First-principles data

Crystal & Functional & Remark & Zero-point correction to the barrier to pass through the sheet from where it lands [eV] \\
\hline
one Si atom on free-standing graphene with a single C vacancy & r²SCAN+rVV10 & only between two bound sites, not for getting free & 0.00 \\